DFT (PBEsol) gives the beta-lithium gallate(100) surface (13.5 Å thick film) a mean nearest-neighbour (NN) spacing of 1.837 Å, a slab thickness between the outermost nuclei of 11.74 Å and a shortest nearest-neighbor distance of 1.762 Å.

DFT (PBEsol) gives the AlBN$_2$(11-20) surface (P3m1) (4.3 Å thick film) a mean nearest-neighbour (NN) spacing of 1.575 Å, a slab thickness between the outermost nuclei of 3.064 Å and a shortest nearest-neighbor distance of 1.430 Å.